At the N12 level, scandium sesquitelluride (Sc$_{2}$Te$_{3}$) in C2/c, No. 15 shows a density of electronic states g(E) within roughly 0.2 eV on either side of the Fermi level of 0.055 states/eV per atom.

At the r²SCAN+rVV10 level, SnFeLa$_{2}$O$_{6}$ in R$\bar{3}$, No. 148 (remark: not the ground state) shows a highest spin moment of any atom of 3.549 μ_B.

According to MS-B86bl, a 2D sheet of TiHf$_{2}$Se$_{4}$Te$_{2}$ in Cm, No. 8 (thickness of 2 layers) has a workfunction of 4.89 eV.

According to PBEsol, a (100)-oriented film of WHfSi (slab thickness of about 10 Å) has a density of electronic states g(E) within roughly 0.2 eV on either side of the Fermi level of 0.615 states/eV per atom.

At the LDA level, SrPb2Te2Se in Immm shows a hole effective mass (harmonic mean over directions) of 0.176 m_0.

At the r²SCAN+D3(BJ) level, P$_{\mathrm{Se}}$ in Bi$_{2}$Ag$_{2}$O$_{2}$SSe in P4mm, No. 99 (1 out of 4) shows a M$_{tot}$ per cell of 1 μ_B and a highest spin moment of any atom of 0.325 μ_B.

At the MS1 level, neutral V$_{\mathrm{C}}$ (site 2 of 3) in Ta$_{2}$Hf$_{3}$C$_{5}$ in C2/m, No. 12 (30-atom simulation cell, with respect to the elemental phases) (remark: doubtful: it includes the strain energy of another functional's geometry) shows a defect formation enthalpy ΔH$_{f}$ of 0.58 eV.

According to optB88-vdW, RuCoNiSi$_{2}$ in Pmma, No. 51 has a density of electronic states g(E) within roughly 0.4 eV on either side of the Fermi level of 0.606 states/eV per atom.

According to r²SCAN+D3(BJ), HfZrTaSe6 in R3 has a mean atomic volume of 24.0 Å³ per atom.

According to PBEsol, neutral Cu$_{\mathrm{i}}$ in ZrMgSi$_{2}$O$_{7}$ in C2, No. 5 (33-atom simulation cell, with respect to the elemental phases) has a defect formation enthalpy ΔH$_{f}$ of 4.37 eV.

At the r²SCAN+D3(BJ) level, Sb$_{4}$S$_{2}$SeTe$_{3}$ in Cm, No. 8 shows a formation energy per atom of -0.19 eV per atom.

According to HSE12, the (11$\bar{2}$0) surface plane of CaRbCO$_{3}$F in P$\bar{6}$m2, No. 187 (t$_{film}$ = 12.8 Å) has a calculated band-gap energy of 5.87 eV.

At the rVV10 level, a 2D sheet of TlHCl$_{2}$ in P2$_{1}$/m, No. 11 (thickness of 3 layers) shows an ionization potential (IP) of 6.90 eV.

According to LDA, the (100) surface plane of Al$_{4}$YMg in Immm, No. 71 (t$_{film}$ = 4.5 Å) has a workfunction of 4.24 eV.

At the HSE06 level, Ag$_{2}$RbCs$_{3}$PAs in Pm, No. 6 shows a Cs–neighbour distance averaged over the 15 closest atoms of 3.980 Å and a Rb–neighbour distance averaged over the 15 closest atoms of 3.982 Å.

According to r2SCAN, Pt$_{2}$Sc$_{3}$Mg in Pmc2$_{1}$, No. 26 has a density of electronic states g(E) within roughly 0.4 eV on either side of the Fermi level of 0.793 states/eV per atom.

At the r2SCAN level, the (10$\bar{1}$0) surface plane of TaHfN$_{2}$ in P$\bar{3}$m1, No. 164 (t$_{film}$ = 10.3 Å) shows a workfunction of 2.85 eV.

According to TM, Sr2MgAg in P4/mmm has a density of electronic states g(E) within roughly 0.4 eV on either side of the Fermi level of 0.839 states/eV per atom.

At the HSE06 level, phosphorus(V) bromide (PBr$_{5}$) in Pbcm, No. 57 shows a calculated max. energy gap near E$_{F}$ of 2.701 eV and a calculated energy of the lowest unoccupied state relative to the highest occupied state of 2.701 eV.

According to HSE06, GaTi$_{6}$C in R$\bar{3}$, No. 148 has a calculated band-gap energy of 0.00 eV.

At the DD-r²SCANH level, S$_{\mathrm{O}}$ (site 2 of 2) in AlSc$_{3}$O$_{6}$ in R$\bar{3}$, No. 148 (1 out of 24) shows a calculated max. energy gap near E$_{F}$ of 6.212 eV and a calculated energy of the lowest unoccupied state relative to the highest occupied state of 6.212 eV.

At the HSE06+D3 level, a sheet of HfSn2Se6 in R-3 (2 layers) shows a cleavage energy E$_{cl}$ of 0.22 J/m2.

According to AM05, In$_{\mathrm{Ge}}$ in Lu$_{2}$MgGe$_{2}$ in P4/mbm, No. 127 (1 out of 12) has a density of electronic states g(E) within roughly 0.4 eV on either side of the Fermi level of 0.343 states/eV per atom.

According to r2SCAN, the (100) surface plane of stannite-type HgCu$_{2}$SiTe$_{4}$ (t$_{film}$ = 12.2 Å) has an electron affinity (EA) of 4.76 eV.

According to PBEsol, the (10$\bar{1}$1) surface plane of RhIr$_{4}$ in R$\bar{3}$m, No. 166 (t$_{film}$ = 4.7 Å) has a workfunction of 5.46 eV.

At the r2SCAN level, neutral V$_{\mathrm{P}}$ (8-fold site) in Co$_{7}$P$_{4}$ in P$\bar{6}$m2, No. 187 (supercell of 33 atoms) shows a density of electronic states g(E) within roughly 0.4 eV on either side of the Fermi level of 0.572 states/eV per atom, a spin polarisation in the vicinity of the Fermi level of -41.59 %, a M$_{tot}$ per cell of 12.52 μ_B and a highest spin moment of any atom of 1.912 μ_B.

At the MACE-MPA-0 (machine-learned potential) level, a neutral Cu interstitial in VSn3S8 in R-3m (24-atom cell, from the pure elements) shows a defect formation enthalpy ΔH$_{f}$ of -0.89 eV.

At the PBEsol level, Cs$_{\mathrm{Ba}}$ in MgCa$_{2}$Ba in C2/m, No. 12 (1 out of 8) shows a substitution energy of 1.09 eV.

According to r2SCAN, the (110) surface plane of L21 AlPd$_{2}$Sc (t$_{film}$ = 6.7 Å) has a mean nearest-neighbour distance of 2.662 Å, a z$_{max}$ − z$_{min}$ of the slab's atomic positions of 4.704 Å and a smallest interatomic separation of 2.584 Å.

According to HISS, Ag$_{\mathrm{Zn}}$ in Zn$_{3}$Pt$_{2}$La in P6/mmm, No. 191 (1 out of 18) has a density of electronic states g(E) within roughly 0.4 eV on either side of the Fermi level of 0.337 states/eV per atom.

At the PBEsol level, neutral Bi$_{\mathrm{i}}$ in Bi$_{5}$AuCa$_{8}$ in I$\bar{4}$, No. 82 (supercell of 28 atoms) shows a calculated max. energy gap near E$_{F}$ of 0.360 eV and a calculated energy of the lowest unoccupied state relative to the highest occupied state of 0.000 eV.

At the r2SCAN level, GaGe2Bi in I-42d shows a lattice parameter a of 6.020 Å, a cell parameter along the c axis of 12.13 Å, a D$_{calc}$ of 6.404 g/cm^3, a mean nearest-neighbour distance of 2.550 Å and a smallest interatomic separation of 2.478 Å.